Calculated properties

## CdSnHg2Se4 (space group Pmn21)
r2SCAN results
calculated minimum direct band gap: 1.102 eV